DFT results

| Compound | Symmetry | Case | Functional | Remark | Result |
|---|---|---|---|---|---|
| Ba2Ra4As3I3 | P-1 | - | GGA-PBEsol | doubtful | mean electron effective mass 0.44 electron masses |
| cubic GaRh7 | Fm-3m, No. 225 | uniaxial strain ∥ [001]: +2.4% | PET-MAD-S 1.6 (machine-learned potential) | without LO-TO splitting | highest zone-center phonon frequency 265 cm⁻¹ |
| rhombohedral Br6In2KLa | R3, No. 146 | in the KYIn2Br6 lattice | HSE | - | calculated band gap 3.94 eV |
| BaMgAg2Al | I-4m2 | - | GGA-PBEsol | - | resistivity times mean free path, ρλ (in the basal plane) 12.04 10⁻¹⁶ Ω m²; resistivity times mean free path, ρλ (along c) 26.46 10⁻¹⁶ Ω m²; Poisson's ratio (Hill average) 0.365; longitudinal speed of sound in a polycrystal 3.515 km/s; transverse speed of sound in a polycrystal 1.622 km/s; elastic Debye temperature 188.2 K |
| cubic GeHfIrLi | F-43m, No. 216 | - | PBEsol on HSE06 bands + spin-orbit coupling | - | electron mobility at 300 K (mean over directions) 68.62 cm²/(V s) |
| triclinic As4OS3 | P1, No. 1 | under biaxial strain of +1.5% in the (001) plane | N12-SX | - | calculated smallest direct gap 1.267 eV |
| tetragonal AgBaO2 | P4/mmm, No. 123 | - | HSE | - | formation energy -1.41 eV per atom |
| cubic Rh2TiZn | Fm-3m, No. 225 | - | M11-L | - | calculated band gap 0.00 eV |
| orthorhombic Hg2MgO3 | Pmm2, No. 25 | - | r²SCAN | - | volume 15.3 Å³ per atom |
| BaCaW2O8 | I-4m2 | - | HSE | - | volume 17.4 Å³ per atom |
| LaAgAuSi2 | F222 | - | r²SCAN | - | volume 19.6 Å³ per atom |
| trigonal As3Ga2In4P3 | P3m1, No. 156 | - | GGA-PBEsol | - | bulk modulus 64 GPa |